{"compound": "Fe₂CoNi₄", "space_group": "R3m, rhombohedral", "method": "PET-OMat-S (machine-learned potential)", "average volume per atom [Å³ per atom]": 11}
{"compound": "MnFe₄", "space_group": "Fmmm, orthorhombic", "method": "DFT-PBEsol", "average volume per atom [Å³ per atom]": 11}
{"compound": "Hg₂Mg₂Zn₂SSe₅", "space_group": "Cm, monoclinic", "method": "DFT (r2SCAN)", "average volume per atom [Å³ per atom]": 25}
{"compound": "Hf₂TaNbN₂", "space_group": "P4mm, tetragonal", "method": "SG4", "average volume per atom [Å³ per atom]": 14}
{"compound": "PbHgSeS", "space_group": "Pm, monoclinic", "method": "hybrid DFT (HSE06)", "average volume per atom [Å³ per atom]": 28}
{"compound": "CrAl₈", "space_group": "I4/mmm, tetragonal", "method": "r2SCAN+rVV10", "average volume per atom [Å³ per atom]": 16}
{"compound": "Sr₂MnO₃F", "space_group": "P4/nmm, tetragonal", "method": "DFT (r2SCAN)", "remark": "not the ground state", "average volume per atom [Å³ per atom]": 14}
{"compound": "NaLiV₂S₄", "space_group": "P3̄m1, trigonal", "method": "hybrid DFT (HSE06)", "average volume per atom [Å³ per atom]": 15}
{"compound": "Ge₄N₄SO", "space_group": "Cm, monoclinic", "method": "SevenNet-0 (machine-learned potential)", "average volume per atom [Å³ per atom]": 15}
{"compound": "KRhTe₂", "space_group": "P3̄m1, trigonal", "method": "PET-OMAD-S (machine-learned potential)", "average volume per atom [Å³ per atom]": 28}
{"compound": "CaMn₂NP", "space_group": "Cmcm, orthorhombic", "method": "DFT-PBEsol", "average volume per atom [Å³ per atom]": 12}
{"compound": "MoRh", "space_group": "P4/mmm, tetragonal", "method": "r2SCAN+SOC", "average volume per atom [Å³ per atom]": 14}
{"compound": "Sr₃CaS₄", "space_group": "P4/mmm, tetragonal", "method": "hybrid DFT (HSE06)", "average volume per atom [Å³ per atom]": 26}
{"compound": "Zn₃CdSi₄As₈", "space_group": "C2, monoclinic", "method": "DFT-PBEsol", "average volume per atom [Å³ per atom]": 22}
{"compound": "Y2Pt6Si", "space_group": "C2/m", "method": "DFT (r2SCAN)", "average volume per atom [Å³ per atom]": 18}
{"compound": "AlGa5Si6P6", "space_group": "Cm", "method": "DFT (r2SCAN)", "average volume per atom [Å³ per atom]": 20}